First-principles data

BaCu2Se2 (Pnma), +1.5% biaxial strain in the (001) plane / r²SCAN / largest Ba–ligand distance in the first coordination shell: 3.684 Å / lattice strain perpendicular to the (001) planes: -1.050 %
BaSb3 (P21/c), -2.4% biaxial strain in the (001) plane / HSE06 / largest Ba–ligand distance in the first coordination shell: 3.881 Å / lattice strain perpendicular to the (001) planes: 2.093 %
Ba3SrFe2Se9 (P3m1), 6 GPa / r²SCAN (remark: not the ground state; doubtful) / largest Ba–ligand distance in the first coordination shell: 3.626 Å
BaTi2AlO6 (Cm), -1% [001] uniaxial strain / r²SCAN / largest Ba–ligand distance in the first coordination shell: 2.620 Å / strain averaged over the two transverse directions: 0.296 %
BaPdS2 (Cmcm) / HSE06 / largest Ba–ligand distance in the first coordination shell: 3.434 Å
Ba2CuAg3O4 (C2/m), biaxial ε∥ = +1.2%, (001) plane / r²SCAN / largest Ba–ligand distance in the first coordination shell: 3.003 Å / lattice strain perpendicular to the (001) planes: -1.228 %
CBTS (I222), 1 GPa / HSE06 / largest Ba–ligand distance in the first coordination shell: 3.275 Å / volumetric change: -3.450 %
Ba2Au2Zn (C2/m), biaxial ε∥ = +0.8%, (001) plane / r²SCAN / largest Ba–ligand distance in the first coordination shell: 3.581 Å / lattice strain perpendicular to the (001) planes: -0.993 %
BaCaNH (P63mc), -1.2% [0001] uniaxial strain / HSE06 (remark: doubtful: two programs disagree under PBEsol) / largest Ba–ligand distance in the first coordination shell: 2.693 Å
Ba5SnS6 (C2/m), biaxial ε∥ = -1.5%, (100) plane / HSE06 / largest Ba–ligand distance in the first coordination shell: 3.244 Å / lattice strain perpendicular to the (100) planes: 1.413 %
BaGd2Se3 (C2/m), biaxial ε∥ = +0.8%, (100) plane / GGA-PBEsol / largest Ba–ligand distance in the first coordination shell: 3.203 Å / lattice strain perpendicular to the (100) planes: -0.735 %
Ba2ScNbO6 (Amm2) / GGA-PBEsol / largest Ba–ligand distance in the first coordination shell: 3.059 Å